MgCuAgHfTe4 (space group I-4) by PBEsol (remark: doubtful) → electron band mass 0.45 mₑ
Al2InBAs4 (space group #156) by r²SCAN → theoretical density 4.527 g/cm^3, average nearest-neighbor distance 2.346 angstrom, unit-cell edge length a 3.931 angstrom, lattice parameter c 13.14 angstrom, average distance from the As site to its first coordination shell 2.405 angstrom